{"formula": "zinc blende GaN co-doped with 4.17% Mg and 4.17% Ge on the cation sites", "case": "0 GPa, Ga44Mg2Ge2N48 quasirandom supercell, single configuration", "xc": "r2SCAN+rVV10", "ECN(N)": 4.0, "average bond length lav of N [Å]": 1.943}
{"formula": "a-InZnO (In:Zn = 5:1)", "case": "In atom (bonded to 5 O and 1 H; to 5 O without the defect; 2.02 Å from the defect) at an O vacancy holding one H (charge -1; as H on metal; the missing O was bonded to 3 In; nearest metals In at 1.7 Å, In at 2.0 Å, In at 2.3 Å, In at 2.9 Å and Zn at 3.4 Å)", "xc": "LAK on r2SCAN geometries", "remark": "such values missed their lab check, which had only other elements; a learned potential made the glass; the structure isn't a minimum in HSE06; it may ionize in a larger cell; metals trap two of the electrons, and in HSE06 such forms are almost never as stable as charge +1", "¹¹⁵In quadrupole coupling C_Q (eQV_zz/h) [MHz]": -133}
{"formula": "amorphous Ga-Zn oxide (Ga:Zn = 1:2)", "case": "Zn atom (bonded to 5 O; 3.88 Å from the defect) at an O vacancy with one H 2.8 Å away (charge -1; as H on metal; the missing O was bonded to 3 Ga; the metals nearest to the vacant site are Ga at 1.5 Å, Ga at 1.6 Å, Ga at 2.5 Å, Zn at 3.3 Å and Zn at 3.7 Å)", "xc": "r²SCAN", "remark": "not checked against measurements; a learned potential made the glass; metals trap two of the electrons, and in HSE06 such forms are almost never as stable as charge +1; without the cell's charged background, about 0.2 eV higher per unit of positive charge; with the core hole its sign may differ", "initial-state Zn 1s binding energy relative to the average for zinc in the defect-free film [eV]": 0.16, "initial-state Zn 1s core-level binding energy shift relative to the same atom in the defect-free structure [eV]": 0.10}
{"formula": "(0001)-oriented α-Al2O3 with a hydroxylated surface, 15.3 bridge-bonded OH per nm²", "case": "reaction O-AlMeCl* + O3 → O-AlCl(OOOMe)* (oxidant's insertion; following O-H* + AlMe2Cl → O-AlMeCl* + CH4; the grafted Al is bonded to one O and two OH of the surface), lateral cell area of 1.37 nm²", "xc": "ωB97M-V//r2SCAN+rVV10", "remark": "not checked against measurements; a barrierless path may exist; a higher saddle may lie on the way; one determinant describes ozone poorly; the saddle covers only a later part of the step", "transition state energy with respect to the isolated reactants [eV]": -1.30}
{"formula": "HCN adsorbed on the N-precovered (12.1 nm⁻²), Al/Sc-terminated Al3Sc(111) surface", "case": "lateral cell area: 1.16 nm²", "xc": "r2SCAN+rVV10//rev-vdW-DF2", "remark": "the same calculation in rev-vdW-DF2 missed its lab check on clean surfaces; the surface itself rearranges; the layer has a lower arrangement that the search missed; may include a further rebuilding of the surface", "adsorbate binding energy (negative = attractive) [eV]": -3.41, "adsorption energy relative to that on the clean surface (positive = destabilized) [eV]": -1.47}
{"formula": "gas-phase reaction of Ir(Me-amd)(CO)2 with CH3CH2I by oxidative addition to form Ir(Me-amd)(C2H5)I(CO)2", "case": "Me-amd: N,N'-dimethylacetamidinate", "xc": "PW6B95-D3(BJ)//ωB97X-D3(BJ)", "remark": "the same calculation in ωB97M-V missed its lab check on activation energies; backside and radical paths weren't searched", "enthalpic barrier at 298 K from infinitely separated reactants along the singlet reaction path [kJ mol⁻¹]": 152.4}
{"formula": "the reaction CCHCH2CHCCHCH2CO* + O* → CCHCH2CHCCHCHCO* + OH* on Pt(111)", "xc": "optB88-vdW//rev-vdW-DF2", "remark": "not checked against measurements", "ΔE_rxn (species adsorbed separately) [eV]": -0.10}
{"formula": "aqueous InF2(H2O)-NHIn(OH)2(H2O)", "case": "before any attack on the bond shown by the dash", "xc": "B3LYP-D4/C-PCM", "d(In–N) for the bond to the leaving group [Å]": 2.150}
{"formula": "single Ga atom adsorbed on TiN(111) with a complete O overlayer at the bulk-continuation N sites", "xc": "rev-vdW-DF2", "remark": "the same calculation in r2SCAN+rVV10 missed its lab check on metal adatoms; an idealized termination", "adsorption energy relative to the free atom (negative = bound) [eV]": -2.786}
{"formula": "HF-facilitated splitting of the Si–N linkage of Si(NHSiH3)2F-NHSiH3 (a molecular model of silicon nitride) by water in aqueous media", "case": "1 M etchant, 3 more waters treated explicitly, associative channel", "xc": "ωB97M-V/SMD//B3LYP-D4", "remark": "this method missed its lab check; the change with temperature is unreliable; another of the molecules may react from a side branch more easily; ωB97M-V's Si-N barriers are far below those from measured etch rates", "ΔG‡(80 °C, largest rise from reactants or any earlier minimum) [kJ mol⁻¹]": 70.5}
{"formula": "a-InZnO (In:Zn = 1:5)", "case": "Zn atom (bonded to 4 O; 2.97 Å from the defect) at interstitial H (charge -1; as H on metal; nearest metals Zn at 1.7 Å, In at 1.9 Å, Zn at 2.7 Å, Zn at 2.8 Å and Zn at 3.0 Å)", "xc": "LAK on r2SCAN geometries", "remark": "such values missed their lab check; a learned potential made the glass; usually not the lowest form at this charge; includes a lasting rearrangement of the glass", "⁶⁷Zn quadrupolar coupling constant C_Q [MHz]": -15.6}
{"formula": "H-terminated Si(100)-(2×1) (one H per dimer atom)", "case": "one impact of a neutral 25 eV Kr atom, incident at 0° to the surface normal, trajectory 1.92 Å and 0.14 Å from two Si atoms at depths of 1.2 Å and 2.5 Å below the top respectively, 0 K slab", "xc": "RPBE on r2SCAN geometries", "remark": "not checked against measurements; the slab is thin for this impact; not converged with the k-mesh; a longer run might end differently; one trajectory, not a mean", "net energy change after the Kr impact: relaxed slab with the Kr plus whatever left it at rest, minus pristine slab plus free Kr [eV]": 8.95}
{"formula": "alpha-quartz SiO2", "sg": "P3221", "case": "P on Si's site next to Sn on Si's site, net spin 1 μB at charge 0 and 0 μB at charge -1, in a metastable form at charge 0", "xc": "HISS", "remark": "such values missed their lab check", "relaxation energy in charge state 0, from the equilibrium geometry of charge state -1 [eV]": 1.77, "relaxation energy in charge state -1, from the equilibrium geometry of charge state 0 [eV]": 1.94}
{"formula": "second transition state in the aqueous cleavage of the B-O bond of B(OH)2-OSi(OH)3 (a cluster model of borosilicate glass) by HF2⁻", "case": "no further explicit waters, etchant at 1 mol/L, associative path; at this point: B-O breaks and H transfer", "xc": "ωB97M-V/SMD//B3LYP-D4", "B-O Wiberg bond order (bond to the leaving group)": 0.18, "IAO partial charge of the central B [e]": 1.02, "leaving-oxygen IAO charge [e]": -0.96}
{"formula": "a single Mg adatom at a B step (with a triangular microfacet) of Ti(0001)", "xc": "RPBE", "remark": "the same calculation in r2SCAN+rVV10 missed its lab check on barriers", "activation energy for adatom hopping on the upper terrace [eV]": 0.078, "energy barrier for hops parallel to the step, at its lower edge [eV]": 0.098, "E_hop for descent over the step (from the upper edge) [eV]": 0.714, "excess energy of the hop-down transition state over the terrace-hop transition state [eV]": 0.619, "activation energy for step descent via the exchange mechanism, starting at the upper edge [eV]": 0.616, "Ehrlich–Schwöbel barrier via atomic exchange (saddle-point energy at the step minus that on the terrace) [eV]": 0.521}
{"formula": "HBr/Re(0001), clean surface", "case": "coverage 0.95 per nm², reacted: split into Br (on Re) and H (on Re), 1 Br-H bond opened", "xc": "vdW-DF2", "remark": "the same calculation in r2SCAN+rVV10 missed its lab check; other products may be lower", "reactive chemisorption energy, gas-phase reference (negative = exothermic) [eV]": -2.01}
{"formula": "a-InGaO (In:Ga = 1:2)", "case": "O atom (bonded to 3 Ga; 2.57 Å from the defect) at an O vacancy (charge +2; the missing O was bonded to 2 Ga; nearest metals Ga at 1.9 Å, Ga at 2.7 Å, Ga at 2.8 Å, In at 2.8 Å and Ga at 3.1 Å)", "xc": "r²SCAN", "remark": "such values missed their lab check; a learned potential made the glass", "¹⁷O quadrupolar coupling constant C_Q [MHz]": 6.66, "asymmetry parameter of the nuclear quadrupole interaction": 0.14}
{"formula": "amorphous phase of In-Ga-Zn-O with 1:4:1 cation stoichiometry", "case": "O atom (bonded to 2 Ga and 1 Zn; 3.11 Å from the defect) at an O vacancy (charge 0; the missing O was bonded to 1 In, 1 Ga and 1 Zn; nearest metals Ga at 1.5 Å, In at 1.8 Å, Zn at 2.5 Å, Ga at 3.3 Å and Ga at 3.5 Å)", "xc": "r²SCAN", "remark": "not checked against measurements; a learned potential made the glass; with the core hole its sign may differ", "initial-state O 1s binding energy relative to the average for oxygen in the defect-free film [eV]": 0.08, "initial-state O 1s core-level binding energy shift relative to the same atom in the defect-free structure [eV]": 0.05}
{"formula": "amorphous HfSiO4 with one added La atom", "case": "ensemble mean over amorphous models, lowest-energy site in each", "xc": "DD-PBE0 on r2SCAN geometries", "remark": "not checked against measurements; a learned potential made the glass; a charge between them is left out, as it didn't stay on the guest", "(3+/+) level relative to the valence band maximum [eV]": 5.06}
{"formula": "ZrSiO4 (zirconium orthosilicate)", "sg": "No. 141", "case": "vacancy–vacancy defect pair (VO–VO), charge -3, spin 1/2, about C1 symmetry, nucleus: Si with 3 O at 1.70 to 1.73 Å, 2.75 Å from the atom with the most spin", "xc": "DD-PBE0 on HSE06 geometries", "atomic spin population (Voronoi partitioning) [electrons]": 0.071}
{"formula": "SiH2I2* → SiHI2* + H* step on a CoSi(100) slab with Co/Si termination and 1.3 iPr-amd per nm² already adsorbed", "case": "1.56 nm² cell, iPr-amd: N,N'-diisopropylacetamidinate", "xc": "optB88-vdW//rev-vdW-DF2", "remark": "the same calculation in rev-vdW-DF2 missed its lab check on clean surfaces' barriers; the clean surface's cell may differ in width; the clean surface's value is doubtful", "transition-state energy relative to that on the clean surface, both referenced to the gas phase [eV]": -0.03}
{"formula": "Al2O3/cation-terminated In0.5Ga0.5As(001)", "case": "O atom (bonded to 3 Al at 1.75 to 1.87 Å; 2.9 Å from the defect's centre; 2.8 Å into the amorphous Al2O3 from the interface) at an O vacancy (charge +2; 0.8 Å into the amorphous Al2O3 from the interface) in a stack", "xc": "r2SCAN ΔSCF on HSE06 geometries", "remark": "atoms' shifts narrowly missed their lab check; one small model of the interface; the alloy is an ordered stand-in; atoms move off their sites", "O 1s XPS peak shift toward higher binding energy from the average position inside the amorphous Al2O3 before the defect is introduced [eV]": 1.05}
{"formula": "TiAlN2", "sg": "No. 141", "case": "one S atom captured by the Al monovacancy, S with 2 NN N, one host atom moved: Ti_Ti → Ti_Al, incl. E_f of the vacancy, S relative to S2(g), removed Al relative to pure Al", "xc": "r²SCAN", "remark": "not checked against measurements", "solution energy E_sol excluding zero-point energy [eV]": 5.46, "ZPE-corrected solution energy [eV]": 5.51}
{"formula": "Ga dangling bond with three N back-bonds plus an added Cl atom near the interface between SiO2 and GaN(1-100)", "case": "within GaN, 0.6 Å from interface no. 1", "xc": "r²SCAN", "remark": "one site in one model; the site was built around H, so may be tight; a lower structure may be missing; not checked against measurements", "binding energy Eb referenced to an isolated Cl atom, positive for a bound state, with the defect charge unchanged at +1 [eV]": 0.68, "binding energy Eb referenced to an isolated Cl atom, positive for a bound state, with the defect charge unchanged at 0 [eV]": 3.07, "Eb vs. free Cl atom (EF = EV of GaN, positive when bound) [eV]": 0.90, "binding energy relative to an isolated Cl atom with the Fermi level at midgap of GaN (positive = bound) [eV]": 2.08, "binding energy with respect to free atomic chlorine for a Fermi level at the GaN conduction-band edge (positive means favourable) [eV]": 3.07}
{"formula": "V_O defect in amorphous In-Ga oxide, In/Ga = 3/1", "case": "sample #2, 180 atoms", "xc": "HSE06 (relaxed in HSE06) + transition-state theory with r2SCAN prefactors", "remark": "a learned potential made the glass; not checked against measurements", "log10 of the diffusion pre-exponential factor D0 in cm²/s, charge state +2, 100 to 400 °C": -0.5}
{"formula": "pristine Ta(110)", "case": "ordered monolayer of the phosphonic acid C8H19O3P (R-PO(OH)2 → RPO3* + H2, R = octyl), coverage 5.21 molecules nm⁻², 2 per surface cell", "xc": "optB88-vdW on rev-vdW-DF2 geometries", "remark": "not checked against measurements", "energy of reaction per attached molecule starting from the unfunctionalised substrate and the gas (negative if downhill) [eV]": -4.52}
{"formula": "defective SrTiO3 in the perovskite structure with 1 O vacancy and 2 Ti-site Er per 8 f.u.", "case": "0 K clamped monodomain response, lowest-energy atomic arrangement found, zero-stress geometry in P1, axes apc ≤ bpc ≤ cpc", "xc": "r2SCAN+rVV10 with PBEsol's Born charges and ε∞", "remark": "this method missed its lab check; the cell is polar, so this may be a frozen ferroelectric's response; omits the quantum motion that keeps real SrTiO3 non-polar", "mean static relative permittivity": 33.0, "static dielectric constant along a": 32.9, "total (electronic + ionic) dielectric constant along b": 37.8, "total (ionic + electronic) dielectric constant in the c direction": 28.3}
{"formula": "WSi2 (tungsten disilicide)", "sg": "No. 139", "case": "interstitial Ga (Ga_i)", "xc": "RPBE on r2SCAN geometries", "remark": "not checked against measurements; may not be converged with the cell's size; a lower, disordered structure isn't counted; it pushes an atom of Si off its site", "dissolution energy of Ga, referenced to bulk Ga [eV]": 6.22}
{"formula": "first intermediate in the aqueous cleavage of the Si-Si bond of SiHF-Si on an edge of a ten-atom cage cut from silicon and capped with H, as on a (100) face (a cluster model of silicon) by water (helped by H3PO4)", "case": "3 further explicit waters, etchant at 1 mol/L, associative path; at this point: adduct", "xc": "ωB97M-V/SMD//B3LYP-D4", "Wiberg index of the scissile Si–Si bond to the leaving group": 0.76, "IAO partial charge of the central Si [e]": 0.96, "leaving-silicon IAO charge [e]": -0.14, "Si–O Wiberg index for the newly created bond": 0.63}
{"formula": "AlN (aluminum nitride)", "sg": "No. 186", "case": "(10-11) facet, wurtzite, relaxed 1×1 cell of a 18.9 Å slab, cut between planes separated by 0.39 Å, both sides Al-terminated, on one of the two faces, the Al atom situated 1.66 Å below the outermost atom", "xc": "r²SCAN", "remark": "may depend on the slab's thickness", "z − z_bulk (z along the outward surface normal) [Å]": 0.04, "in-plane displacement from the bulk position [Å]": 0.03, "Bader effective charge Q [e]": 2.41, "minimum Al-N distance [Å]": 1.844, "magnetic moment on the atom [μB]": 0.00}
{"formula": "uncovered, distorted (100) face of TaN in its cubic phase", "case": "Si atom (in I2Si; bonded to 2 I, and to Ta of the surface) of reacted SiI4 (split into I2Si (on Ta) and 2 × I (on Ta)), at a coverage of 0.65/nm²", "xc": "r2SCAN ΔSCF on r2SCAN+rVV10 geometries", "remark": "not checked against measurements; the thin slab distorts; the surface is metastable, as it has a lower form; the slab is probably too thin, so it may be 0.4 eV off; other products may be lower", "shift in Si 2p3/2 core ionisation energy (binding energy plus adsorbate-free surface work function) relative to silicon attached to 4 I in SiI4 gas [eV]": -5.89, "Si 2p3/2 binding-energy shift excluding final-state relaxation, with the pre-adsorption surface work function added (reference: Si bonded to 4 I in gas-phase SiI4) [eV]": -3.67, "final-state (FS) term of the Si 2p3/2 CLS (ref. Si bound to 4 I in SiI4 gas, adsorbate-free surface WF added) [eV]": -2.22}
{"formula": "reaction WBr5(g) → W(s) + 5/2 Br2(g)", "xc": "CCSD(T) with measured sublimation enthalpies", "enthalpy change of the reaction at 298 K [eV]": 3.06}